Computed values

We ran LAK on r²SCAN geometries on interstitial H (charge 0; as H on metal; nearest metals Zn at 1.8 Å, In at 2.7 Å, In at 3.0 Å, Zn at 3.4 Å and Zn at 3.5 Å) in InGaZnO4 (amorphous, low density, 5.24 g/cm³) (remark: not checked against measurements; a learned potential made the glass; this form is never the stable one in HSE06) and found that its overall ESR hyperfine broadening from In, Ga and H nuclei (standard deviation σ) is 21.2 mT, its rms width of the whole ESR spectrum from In, Ga and H hyperfine coupling with the dominant nucleus omitted is 9.2 mT and its spin-density participation ratio normalised to a cell of about 170 atoms is 0.030.
When interstitial H (charge 0; as H on metal; nearest metals Zn at 1.8 Å, In at 2.0 Å, Zn at 2.8 Å, Zn at 2.9 Å and Zn at 3.0 Å) in amorphous InZnO_x (In/Zn = 1/5) is calculated with r²SCAN (remark: not checked against measurements; a learned potential made the glass; the structure isn't a minimum in HSE06; this form is never the stable one in HSE06), the overall ESR hyperfine broadening from In, Ga and H nuclei (standard deviation σ) is 26.6 mT, the rms width of the whole ESR spectrum from In, Ga and H hyperfine coupling with the dominant nucleus omitted is 15.6 mT and the spin-density participation ratio normalised to a cell of about 150 atoms is 0.051.